Compound	Case	Theory	Remark	Mean O 1s binding energy of the 4 sites bound to 1 In, 1 Ga and 2 Zn minus that of all O atoms in the defect-free film [eV]	Average Zn 2p binding energy shift of 14 sites with respect to the Zn average in the defect-free film [eV]	XPS binding-energy shift of Zn 2p from the zinc average in the defect-free film (lowest value among 14 sites) [eV]	Maximum ΔEB(Zn 2p) over 14 sites, referenced to the mean for Zn in the defect-free film [eV]	Site-to-site variation (1σ) in the Zn 2p core-level shift across 14 sites [eV]	Mean Zn 2p binding energy of the 10 sites bound to 4 O minus that of all Zn atoms in the defect-free film [eV]
amorphous InGaZnO4 (cooled at 3 K/ps)	random atom, defect-free	r2SCAN ΔSCF	not checked against measurements; a learned potential made the glass	0.30	0.02	-0.59	0.38	0.31	0.09